| formula | space group | method | result |
|---|---|---|---|
| K2Cu2TiS4 | P42/mcm, No. 132 | r²SCAN shifted to the HSE06 gap | static index of refraction (electronic only) 2.29; optical dielectric constant 5.25; refractive index at 589 nm 2.46; optical birefringence (λ → ∞) 0.193; birefringence at a wavelength of 589 nm 0.254; Abbe number (νd) 8.7 |
| VTe4O12 | P1 | DFT (r2SCAN) | C44 34.9 GPa; C55 34.5 GPa; C66 60.5 GPa; C14 -2.5 GPa; C15 1.9 GPa; C16 -6.7 GPa |
| FeNiPt2 | P4/mmm, No. 123 | DFT (r2SCAN) | absorptive part ε2 of the interband dielectric function averaged from 800 to 2500 nm 31 |
| TlPH2Se2 | C2/m, No. 12 | r²SCAN+rVV10 shifted to the HSE06 gap | theoretical absorption onset relative to the band gap 0.29 eV; optical absorption edge at 10 μm⁻¹ (direct transitions only) 3.12 eV; direct absorption coefficient at 589 nm 0.00 per μm; ideal solar cell efficiency for a 0.5 μm thick absorber with direct absorption only 9.7 % |
| perovskite PbRuO3 | Pnma, No. 62 | DFT (r2SCAN) | atomic volume 12.4 Å³/atom |
| Sc4Bi2N | I4/mmm, No. 139 | DFT (r2SCAN) | K0 78 GPa |
| TiAu4Al | Cmmm, No. 65 | DFT (r2SCAN) | atomic volume 16.6 Å³/atom |
| CrV5O12 | C2, No. 5 | r²SCAN+U | enthalpy of formation -2.37 eV per atom |